Computed values

near-interfacial V_O defect with one N atom added, a-Al2O3 on a-InGa3Zn2O8, 1.1 Å from interface 1 on the amorphous InGa3Zn2O8 side
functional: hybrid DFT (HSE06)
remark: one site in one model; shallow levels aren't counted; includes a wider rearrangement of the stack; its depth differs with its charge
stable charge with the Fermi level at the VBM of amorphous InGa3Zn2O8: 4 e
stable charge with the Fermi level at the CBM of amorphous InGa3Zn2O8: -1 e

V_O near the a-HfO2/a-InGa3Zn2O8 interface, 0.9 Å from interface 2 in a-HfO2, coordinated by 2 Hf and 1 Zn
functional: TASK
remark: one site in one model; shallow levels aren't counted; a lower structure may be missing
stable charge with the Fermi level at the VBM of amorphous InGa3Zn2O8: 2 e
stable charge with the Fermi level at the CBM of amorphous InGa3Zn2O8: 0.00 e